We ran PBEsol on a (10-11) slab of t-Te (17.9 Å thick film) and found that its surface energy is 0.6 J/m².
When the (100) surface of MgZn4O5 [C2/m] (4.3 Å film) is calculated with PBEsol, the surface energy is 2.0 J/m².
We ran PBE on a (0001) slab of C40 MoSi2 (6.6 Å thick film) and found that its surface energy is 2.0 J/m².
When a (100) slab of InAlN2 [#33] (5.8 Å thick film) is calculated with PBE, the surface energy is 1.4 J/m².
When a (110) slab of Mn2Fe2Co [#12] (11.1 Å thick film) is calculated with WC (remark: doubtful: it includes the strain energy of another functional's geometry), the surface energy is 3.3 J/m².
When a (100) slab of PbCd4Se5 [#44] (8.9 Å thick film) is calculated with PBE, the surface energy is 0.2 J/m².
When the (11-20) surface of ScInN2 [P3m1] (3.6 Å film) is calculated with PBE, the surface energy is 1.3 J/m².
When a (111) slab of NiSi2 [#225] (15.7 Å thick film) is calculated with PBEsol (remark: doubtful: it includes the strain energy of another functional's geometry), the surface energy is 1.2 J/m².
We ran SevenNet-l3i5 (machine-learned potential) on the (100) surface of Na5SrCaP3 [I-4m2] (9.9 Å film) and found that its surface energy is 0.3 J/m².
We ran PBE on the (100) surface of LaRuSi3 [I4mm] (6.4 Å film) and found that its surface energy is 1.3 J/m².
We ran WC on the (11-20) surface of CoAg [R-3m] (4.1 Å film) (remark: doubtful: it includes the strain energy of another functional's geometry) and found that its surface energy is 1.8 J/m².
We ran PBEsol on a (11-20) slab of InAlAsSb [#156] (8.5 Å thick film) (remark: doubtful: it includes the strain energy of another functional's geometry) and found that its surface energy is 0.4 J/m².
We ran LDA on the (110) surface of zinc-blende CdS [F-43m] (10.5 Å film) (remark: doubtful: it includes the strain energy of another functional's geometry) and found that its surface energy is 0.5 J/m².
When a (11-20) slab of PbSnSb2 [#187] (10.3 Å thick film) is calculated with MACE-MPA-0 (machine-learned potential), the surface energy is 0.2 J/m².
When a (010) slab of Ga4AsSb3 [#8] (4.3 Å thick film) is calculated with PBEsol, the surface energy is 0.5 J/m².
We ran PBE on a (110) slab of AgNiCuAl [#99] (4.1 Å thick film) (remark: doubtful: it includes the strain energy of another functional's geometry) and found that its surface energy is 1.4 J/m².
We ran MACE-MPA-0 (machine-learned potential) on a (010) slab of Sc3Al2N5 [#71] (4.4 Å thick film) and found that its surface energy is 0.9 J/m².
When a (100) slab of Mg2Ti3O8 [#12] (14.6 Å thick film) is calculated with PBE, the surface energy is 0.7 J/m².
We ran vdW-DF on a (010) slab of LaAu [#63] (5.7 Å thick film) and found that its surface energy is 0.9 J/m².
We ran PBE on a (110) slab of Hf5CN4 [#87] (15.3 Å thick film) and found that its surface energy is 2.1 J/m².
Measurements on SiO2 (quartz, P3121) find a mean surface energy of 0.78 J/m² (powder). When the (0001) surface of alpha-quartz SiO2 [P3221] (7.3 Å film) is calculated with PET-OMat-S (machine-learned potential), the surface energy is 2.2 J/m².
We ran PBEsol on a (010) slab of HfPdSi [#62] (7.8 Å thick film) (remark: doubtful: it includes the strain energy of another functional's geometry) and found that its surface energy is 2.6 J/m².
When a (010) slab of Al4PAs3 [#8] (9.9 Å thick film) is calculated with PBEsol, the surface energy is 0.8 J/m².
We ran PBE on the (100) surface of HfZrTi2O8 [Imm2] (10.1 Å film) and found that its surface energy is 0.8 J/m².
We ran PET-OMat-S (machine-learned potential) on a (10-10) slab of wurtzite BN (15.5 Å thick film) and found that its surface energy is 2.1 J/m².
When a (0001) slab of D019 Zr3Al (5.0 Å thick film) is calculated with EAM (force field), the surface energy is 1.2 J/m².
When a (001) slab of CoB [#62] (5.8 Å thick film) is calculated with LDA, the surface energy is 3.8 J/m².
We ran r2SCAN on a (100) slab of Ag2CuSn [#31] (9.2 Å thick film) and found that its surface energy is 0.7 J/m².
When a (10-10) slab of CoNi2Si6 [#164] (9.9 Å thick film) is calculated with MACE-MPA-0 (machine-learned potential), the surface energy is 1.4 J/m².
When a (11-20) slab of CdHgZn3S5 [#160] (5.9 Å thick film) is calculated with PBEsol, the surface energy is 0.4 J/m².
We ran Stillinger-Weber (force field) on a (11-20) slab of Zn5S2Se2Te [#160] (8.1 Å thick film) and found that its surface energy is 0.9 J/m².
When a (110) slab of NbAs [#109] (4.8 Å thick film) is calculated with PBE (remark: doubtful: it includes the strain energy of another functional's geometry), the surface energy is 1.5 J/m².